DFT (r2SCAN) gives cobalt on the nickel site in orthorhombic NiSi in Pnma (remark: not checked against measurements) a relaxation volume ΔV_rel of -0.9 Å^3, a formation energy sensitivity to equibiaxial tensile strain in the (001) plane, ∂E_form/∂ε of 36 meV/% and a strain coefficient of the formation energy for uniaxial stress along [100], tension positive of 4 meV/%.

RPBE predicts that the bound vacancy–chlorine pair in Ni in Fm-3m (ferromagnetic, Cl next to 12 Ni) (remark: rough, from a coarse k-mesh) has a relaxation volume ΔV_rel of 6.5 Å^3.

hybrid DFT (HSE06) gives the hydrogen–boron complex (H_i–B_C) in C in Fd-3m (in its lowest form at each charge) a V_rel (q = 0) of 4.2 Å^3, a min. slope of formation energy vs. (001) biaxial tensile strain across orientational variants of the defect, charge 0 of -228 meV/%, a (dE_f/dε_∥)_max over orientations, (001) biaxial strain, tension positive, q = 0 of -196 meV/%, a rate of change of the formation energy with uniaxial-stress tensile strain along [110], q = 0, lowest value over orientations of -138 meV/% and a maximum ∂E_form/∂ε over orientations, uniaxial tension along [110] with lateral relaxation, charge state 0 of -88 meV/%.

DFT (r2SCAN) predicts that W on Al's site in wurtzite AlN in P63mc (in its lowest form at each charge) (remark: not checked against measurements) has an Ω_rel for q = +1 with EF at the valence-band maximum of 5.7 Å^3, a charge-state +1 relaxation volume, Fermi level pinned to the conduction band edge of 12.4 Å^3, a biaxial strain coefficient of the formation energy ((001) plane, tensile strain positive) in charge state +1, Fermi energy at the valence-band maximum of -88 meV/% and a linear coefficient of E_f(ε) for uniaxial stress in the [100] direction, ε > 0 in tension, charge state +1, εF at the VBM of -31 meV/%.

r²SCAN (VASP) predicts that Ga on Sc's site at the antiphase boundary on (111) in Al3Sc in Pm-3m (with a shift of 1/2[1-10]) has a relaxation volume Ω_rel in the bulk-like region distant from the fault of 0.7 Å^3.

DD-r²SCAN gives interstitial H next to interstitial O in monoclinic HfO2 in P21/c (in its lowest form at each charge) (remark: not checked against measurements) an Ω_rel for q = +1 with EF at the valence-band maximum of 2.5 Å^3, a charge-state +1 relaxation volume, Fermi level pinned to the conduction band edge of 3.8 Å^3, a biaxial strain coefficient of the formation energy ((001) plane, tensile strain positive) in charge state +1, Fermi energy at the valence-band maximum of -50 meV/% and a linear coefficient of E_f(ε) for uniaxial stress in the [100] direction, ε > 0 in tension, charge state +1, εF at the VBM of 32 meV/%.

RPBE predicts that interstitial nitrogen in Ir (in the lowest form on its migration path) (remark: the same calculation in PBEsol missed its lab check) has a relaxation volume ΔV_rel of 10.8 Å^3.

DFT (PBEsol) gives interstitial beryllium in 4H-SiC (in the lowest form on its migration path) (remark: not checked against measurements) an Ω_rel for q = +2 with EF at the valence-band maximum of 3.3 Å^3 and a charge-state +2 relaxation volume, Fermi level pinned to the conduction band edge of 3.7 Å^3.

DFT (PBEsol) predicts that the vacancy–lanthanum complex (V_Ga–La_Ga) in GaN (in the lowest form on its migration path) (remark: a rival form or path lies close; not checked against measurements) has an Ω_rel for q = -3 with EF at the valence-band maximum of 15.5 Å^3 and a charge-state -3 relaxation volume, Fermi level pinned to the conduction band edge of -1.3 Å^3.

DD-r²SCAN predicts that a zirconium–oxygen divacancy (V_Zr–V_O) in monoclinic ZrO2 (in its lowest form at each charge) (remark: not checked against measurements) has an Ω_rel for q = -2 with EF at the valence-band maximum of 4.9 Å^3, a charge-state -2 relaxation volume, Fermi level pinned to the conduction band edge of 4.3 Å^3, a biaxial strain coefficient of the formation energy ((001) plane, tensile strain positive) in charge state -2, Fermi energy at the valence-band maximum of -129 meV/% and a linear coefficient of E_f(ε) for uniaxial stress in the [100] direction, ε > 0 in tension, charge state -2, εF at the VBM of -96 meV/%.

RPBE gives gallium on the cobalt site in ε-CoSi (remark: not checked against measurements) a relaxation volume ΔV_rel of 7.9 Å^3, a formation energy sensitivity to equibiaxial tensile strain in the (001) plane, ∂E_form/∂ε of -123 meV/% and a strain coefficient of the formation energy for uniaxial stress along [100], tension positive of -44 meV/%.

DFT (r2SCAN) gives iridium on the silicon site in quartz (SiO2) in P3_221 (in its lowest form at each charge) (remark: not checked against measurements) an Ω_rel for q = +1 with EF at the valence-band maximum of 1.5 Å^3, a charge-state +1 relaxation volume, Fermi level pinned to the conduction band edge of 16.4 Å^3, a biaxial strain coefficient of the formation energy ((001) plane, tensile strain positive) in charge state +1, Fermi energy at the valence-band maximum of 29 meV/%, a dE_f/dε for uniaxial stress ∥ [100] (ε > 0 in tension, q = +1, EF = E_VBM, min. over orientations) of -7 meV/% and a maximum strain derivative of the defect formation energy over orientations, uniaxial tension along [100], charge state +1, Fermi level at the VBM of 44 meV/%.

DFT (r2SCAN) gives interstitial magnesium in InP (in the lowest form on its migration path) (remark: this method missed its lab check) an Ω_rel for q = +2 with EF at the valence-band maximum of 19.5 Å^3 and a charge-state +2 relaxation volume, Fermi level pinned to the conduction band edge of 46.8 Å^3.

hybrid DFT (HSE06) predicts that a zinc–oxygen divacancy (V_Zn–V_O) in ZnO (in its lowest form at each charge) (remark: not checked against measurements) has an Ω_rel for q = +1 with EF at the valence-band maximum of 11.4 Å^3, a charge-state +1 relaxation volume, Fermi level pinned to the conduction band edge of 14.0 Å^3, a biaxial strain coefficient of the formation energy ((001) plane, tensile strain positive) in charge state +1, Fermi energy at the valence-band maximum of -132 meV/%, a dE_f/dε for uniaxial stress ∥ [100] (ε > 0 in tension, q = +1, EF = E_VBM, min. over orientations) of -45 meV/% and a maximum strain derivative of the defect formation energy over orientations, uniaxial tension along [100], charge state +1, Fermi level at the VBM of -30 meV/%.

DFT (r2SCAN) gives a lithium interstitial in Al3Li in Pm-3m (Li-Li dumbbell on Li's site, oriented about ⟨001⟩) an Ω_rel (supercell size: 108 sites) of 16.3 Å^3 and a Bader net charge of the lithium interstitial of 0.80 e.

DFT (PBEsol) gives interstitial H in diamond cubic Si in Fd-3m (in the lowest form on its migration path) (remark: the same calculation in r2SCAN missed its lab check) an Ω_rel for q = -1 with EF at the valence-band maximum of -0.8 Å^3 and a charge-state -1 relaxation volume, Fermi level pinned to the conduction band edge of 2.2 Å^3.

DD-r²SCAN gives the fluorine–arsenic complex (F_i–As_Ge) in Ge (in its lowest form at each charge) a V_rel (q = 0) of 9.3 Å^3, a strain derivative of the formation energy in charge state 0 under tensile biaxial strain in the (001) plane of -56 meV/%, a rate of change of the formation energy with uniaxial-stress tensile strain along [110], q = 0, lowest value over orientations of -30 meV/% and a maximum ∂E_form/∂ε over orientations, uniaxial tension along [110] with lateral relaxation, charge state 0 of -24 meV/%.

DFT (r2SCAN) predicts that a zirconium–oxygen divacancy (V_Zr–V_O) in zircon-type ZrSiO4 (in its lowest form at each charge) (remark: not checked against measurements) has a V_rel (q = 0) of 5.1 Å^3, a strain derivative of the formation energy in charge state 0 under tensile biaxial strain in the (001) plane of -22 meV/%, a rate of change of the formation energy with uniaxial-stress tensile strain along [100], q = 0, lowest value over orientations of -116 meV/% and a maximum ∂E_form/∂ε over orientations, uniaxial tension along [100] with lateral relaxation, charge state 0 of 95 meV/%.

DD-r²SCAN predicts that chromium on the gallium site in monoclinic Ga2O3 (in its lowest form at each charge) (remark: not checked against measurements) has an Ω_rel for q = +2 with EF at the valence-band maximum of 1.1 Å^3 and a charge-state +2 relaxation volume, Fermi level pinned to the conduction band edge of 15.4 Å^3.

DFT (r2SCAN) gives a nickel interstitial in Ni3Si in Pm-3m (remark: a host atom left its site as it relaxed; another form has nearly the same energy) an Ω_rel (supercell size: 216 sites) of 19.5 Å^3, a d_min(defect–Ni) of 2.03 Å and a Bader charge of the Ni defect atom of -0.73 e.

DFT (PBEsol) predicts that germanium on the silicon site in fluorite-type NiSi2 (remark: not checked against measurements) has a relaxation volume ΔV_rel of 3.3 Å^3, a formation energy sensitivity to equibiaxial tensile strain in the (001) plane, ∂E_form/∂ε of -19 meV/% and a strain coefficient of the formation energy for uniaxial stress along [100], tension positive of -6 meV/%.

DFT (r2SCAN) gives interstitial magnesium in ordered Hf0.5Zr0.5O2 in Pc (an ordered alloy, in the lowest form on its migration path) (remark: a rival form or path lies close; not checked against measurements) an Ω_rel for q = +2 with EF at the valence-band maximum of 15.6 Å^3 and a charge-state +2 relaxation volume, Fermi level pinned to the conduction band edge of 19.8 Å^3.

DFT (PBEsol) predicts that the copper–vacancy pair (V_Nb–Cu_Nb) in Nb (in the lowest form on its migration path) (remark: this method missed its lab check) has a relaxation volume ΔV_rel of -13.8 Å^3.

DFT (r2SCAN) gives interstitial silicon in anatase TiO2 in I4_1/amd (in the lowest form on its migration path) (remark: an unsure charge correction; not checked against measurements) an Ω_rel for q = +4 with EF at the valence-band maximum of 14.2 Å^3 and a charge-state +4 relaxation volume, Fermi level pinned to the conduction band edge of 12.0 Å^3.

DFT (PBEsol) gives the vacancy–phosphorus complex (V_N–P_N) in cubic BN (in the lowest form on its migration path) (remark: not checked against measurements) an Ω_rel for q = +1 with EF at the valence-band maximum of 8.9 Å^3 and a charge-state +1 relaxation volume, Fermi level pinned to the conduction band edge of 9.3 Å^3.

DD-r²SCAN predicts that interstitial copper in α-Al2O3 in R-3c (in its lowest form at each charge) (remark: not checked against measurements) has an Ω_rel for q = +1 with EF at the valence-band maximum of 10.3 Å^3, a charge-state +1 relaxation volume, Fermi level pinned to the conduction band edge of 18.4 Å^3, a biaxial strain coefficient of the formation energy ((001) plane, tensile strain positive) in charge state +1, Fermi energy at the valence-band maximum of -87 meV/% and a linear coefficient of E_f(ε) for uniaxial stress in the [100] direction, ε > 0 in tension, charge state +1, εF at the VBM of -31 meV/%.

DFT (r2SCAN) gives one B atom captured by the Rh monovacancy in RhAl in Pm-3m (B next to 8 Al and 6 Rh) (remark: rough, from a coarse k-mesh) a relaxation volume ΔV_rel of -3.0 Å^3.

DFT (r2SCAN) predicts that Ag on Cu's site in θ-CuAl2 in I4/mcm (remark: not checked against measurements) has a relaxation volume ΔV_rel of 9.0 Å^3, a formation energy sensitivity to equibiaxial tensile strain in the (001) plane, ∂E_form/∂ε of -64 meV/% and a strain coefficient of the formation energy for uniaxial stress along [100], tension positive of -20 meV/%.

RPBE predicts that Cu on Ta's site in theta-TaN in P-6m2 (remark: not checked against measurements) has a relaxation volume ΔV_rel of -1.2 Å^3, a formation energy sensitivity to equibiaxial tensile strain in the (001) plane, ∂E_form/∂ε of -59 meV/% and a strain coefficient of the formation energy for uniaxial stress along [100], tension positive of -21 meV/%.

DFT (r2SCAN) gives interstitial hydrogen in rhombohedral LaAlO3 (in its lowest form at each charge) (remark: rough, as the host's stress is far from linear; not checked against measurements) an Ω_rel for q = +1 with EF at the valence-band maximum of 4.1 Å^3, a charge-state +1 relaxation volume, Fermi level pinned to the conduction band edge of 3.2 Å^3, a biaxial strain coefficient of the formation energy ((001) plane, tensile strain positive) in charge state +1, Fermi energy at the valence-band maximum of -90 meV/%, a dE_f/dε for uniaxial stress ∥ [100] (ε > 0 in tension, q = +1, EF = E_VBM, min. over orientations) of -53 meV/% and a maximum strain derivative of the defect formation energy over orientations, uniaxial tension along [100], charge state +1, Fermi level at the VBM of 45 meV/%.

DFT (r2SCAN) predicts that magnesium on a lattice site in W in Im-3m has an Ω_rel (supercell size: 216 sites) of 0.3 Å^3, a d_min(defect–W) of 2.79 Å and a Bader charge of the Mg defect atom of 1.59 e.

DFT (r2SCAN) predicts that platinum on the titanium site in TiSi in Pnma has an Ω_rel (supercell size: 192 sites) of 0.2 Å^3, a d_min(defect–Si) of 2.48 Å, a Pt defect-atom offset from the site center, Δr of 0.10 Å and a Bader charge of the Pt defect atom of -1.06 e.